First-principles data

Within DFT-r2SCAN, CuNiSbS4 in Imma is found to have a gap slope with pressure of 4.5 meV/GPa, a theoretical gap slope with log volume of -0.38 eV, a theoretical least direct gap slope with log volume of -0.38 eV, a log moment slope with log volume of 0.25 and a hydrostatic bulk modulus of 85.5 GPa.

CsMgPO4·6H2O in F-43m, No. 216 was studied in DFT-HSE06, where its theoretical band gap equals 6.44 eV.

Within DFT-r2SCAN, Pt8Ge in I4/mmm, No. 139 is found to have a nearest neighbours (Pt–Pt) of 2.72 Å and a nearest neighbours (Pt–Ge) of 2.75 Å.

Ce2TaMoN6 in P21/c, No. 14 was studied in DFT-HSE06, where its theoretical band gap with spin-orbit coupling equals 0.00 eV.

Within DFT-r2SCAN, Y12Fe5C15 in P-62m is found to have a states at the Fermi level per eV per atom of its element (Y 4d) of 0.38, a states at the Fermi level per eV per atom of its element (Fe 3d) of 0.30 and a states at the Fermi level per eV per atom of its element (C 2p) of 0.11.

LaAg6In6 in Immm was studied in DFT-r2SCAN, where its formation energy equals -0.25 eV/atom.

Within DFT-r2SCAN, Sc2NbZn6 in P6/mmm, No. 191 (remark: metallic, and in good metals electrons carry most of the heat) is found to have a bulk over shear modulus of 1.47, a longitudinal sound speed of 5.54 km/s, a transverse sound speed of 3.31 km/s, a mean sound speed of 3.66 km/s, a Debye temperature of 430 K and a minimum lattice thermal conductivity of 1.1 W/(m K).

Ca8Ir2Pd in Cm, No. 8 was studied in DFT-r2SCAN, where its field gradient Vzz (Pd) equals -4.49 ×10²¹ V/m², its field gradient's asymmetry (Pd) equals 0.84, its quadrupole coupling size (Pd) equals 71.7 MHz and its highest NQR line (Pd) equals 19.5 MHz.

Sr3Ti2VO8 in P-3m1, No. 164 was studied in r2SCAN+U, where its quadrupole coupling size (V) equals 1.66 MHz and its highest NQR line (V) equals 0.355 MHz.

YScGa6 in P4/mmm was studied in DFT-r2SCAN, where its interband ε2 (3 eV) equals 13 and its interband ε2 (5 eV) equals 8.2.

Pt8Cu2Sb in C2/m, No. 12 was studied in DFT-r2SCAN, where its interband ε2 (0.5 eV) equals 120, its interband ε2 (0.75 eV) equals 87, its interband ε2 (1 eV) equals 63, its interband ε2 (1.25 eV) equals 47, its interband ε2 (1.5 eV) equals 38 and its interband ε2 (2 eV) equals 25.

Within DFT-r2SCAN, EuAg2Zn3 in P6/mmm, No. 191 is found to have a resistivity times mean free path along worst axis of 12.3 ×10⁻¹⁶ Ω m² and a spin polarisation of current of -21 %.

Within DFT-r2SCAN, Ga3Bi in Pm-3m, No. 221 is found to have a permittivity at 633 nm (ε1) of -34 and a permittivity at 633 nm (ε2) of 16.

Ag2V3SbS6 in Amm2 was studied in DFT-r2SCAN, where its states at the Fermi level per eV per atom of its element (Ag 4d) equals 0.21, its states at the Fermi level per eV per atom of its element (V 3d) equals 1.22, its states at the Fermi level per eV per atom of its element (Sb 5s) equals 0.031, its states at the Fermi level per eV per atom of its element (Sb 5p) equals 1.08 and its states at the Fermi level per eV per atom of its element (S 3p) equals 0.17.

Fe3Pd4 in C2/m, No. 12 was studied in DFT-r2SCAN, where its magnetic moment equals 1.51 μB/atom.

Within DFT-HSE06, NaAtO3 in Pnma, No. 62 is found to have a theoretical least direct gap of 4.87 eV, a theoretical band gap with spin-orbit coupling of 4.22 eV and a theoretical least direct gap with spin-orbit coupling of 4.29 eV.

Within DFT-r2SCAN, Y2Pt4InGe3 in P-4m2, No. 115 is found to have a permittivity at 633 nm (ε1) of -1.7 and a permittivity at 633 nm (ε2) of 14.

Ca2MgPd4Ge3 in P-4m2 was studied in DFT-r2SCAN, where its permittivity at 633 nm (ε1) equals -9.3 and its permittivity at 633 nm (ε2) equals 10.

KNbS2 in P63/mmc, No. 194 was studied in DFT-r2SCAN, where its distance to the next valence band equals 0.52 eV.

Mg(HSO4)2 in P21/c, No. 14 was studied in r2SCAN+SOC, where its valence spin splitting equals 0.00 meV, its valence spin splitting coefficient α equals 0.00 eV Å, its conduction spin splitting equals 0.00 meV and its conduction spin splitting coefficient α equals 0.00 eV Å.

Within DFT-r2SCAN, Zr3Co2RhGa3 in P-62m, No. 189 is found to have a mean Bader charge (Zr) of 1.51 e, a mean Bader charge (Co) of -1.22 e, a mean Bader charge (Rh) of -1.20 e and a mean Bader charge (Ga) of -0.30 e.

Within r2SCAN+rVV10, Ca2PbSe3 in Immm is found to have a field gradient Vzz (Ca) of 0.31 ×10²¹ V/m², a field gradient's asymmetry (Ca) of 0.44, a quadrupole coupling size (Ca) of 0.303 MHz, a highest NQR line (Ca) of 0.064 MHz, a field gradient Vzz (Pb) of -8.97 ×10²¹ V/m² and a field gradient's asymmetry (Pb) of 0.02.

Within DFT-r2SCAN, Ca2PdAg3 in Cm, No. 8 is found to have an absorption of a small sphere in water (400 to 700 nm) of 31 μm²/μm³ and an absorption of a small sphere in water (700 to 1350 nm) of 6.4 μm²/μm³.

CaLaPd4Sn2 in P-6m2 was studied in DFT-r2SCAN, where its quadrupole coupling size (La) equals 45.7 MHz, its highest NQR line (La) equals 9.80 MHz, its field gradient Vzz (Sn) equals 16.3 ×10²¹ V/m² and its field gradient's asymmetry (Sn) equals 0.00.

Within DFT-r2SCAN, CaPt3P in P4mm, No. 99 is found to have a permittivity at 633 nm (ε1) of -8.8 and a permittivity at 633 nm (ε2) of 21.

NaPd6InO8 in Pm-3, No. 200 was studied in DFT-r2SCAN, where its states at the Fermi level per eV per atom of its element (Pd 4d) equals 0.31, its states at the Fermi level per eV per atom of its element (In 5s) equals 0.00, its states at the Fermi level per eV per atom of its element (In 5p) equals 0.00 and its states at the Fermi level per eV per atom of its element (O 2p) equals 0.057.

Within r2SCAN+rVV10 shifted to the HSE06 gap, Rb2VTe3 in P-1, No. 2 is found to have a refractive index at long wavelengths of 2.42, an electronic permittivity of 5.87, a refractive index at 589 nm of 2.63, a birefringence at long wavelengths of 0.403, a birefringence at 589 nm of 0.778 and an onset of direct absorption at 1 per μm of 1.57 eV.

Within DFT-r2SCAN, SrMg2Cu in Cmcm is found to have a permittivity at 633 nm (ε1) of -2.8 and a permittivity at 633 nm (ε2) of 14.

LaAu3Ga2 in C2/m, No. 12 was studied in DFT-r2SCAN, where its nearest neighbours (Ga–Ga) equals 2.49 Å, its nearest neighbours (Au–Ga) equals 2.55 Å and its nearest neighbours (La–Au) equals 3.27 Å.

Within DFT-r2SCAN, Ta6W5Ir in Immm, No. 71 is found to have an elastic constant (C11) of 412 GPa, an elastic constant (C12) of 180 GPa, an elastic constant (C13) of 207 GPa, an elastic constant (C22) of 440 GPa, an elastic constant (C23) of 179 GPa and an elastic constant (C33) of 418 GPa.

Cu2Au7Ga2 in C2/m, No. 12 was studied in DFT-r2SCAN, where its mean interband ε2 from 800 to 2500 nm equals 51.

ScNi2Cu in I4/mmm was studied in DFT-r2SCAN, where its formation energy equals -0.28 eV/atom.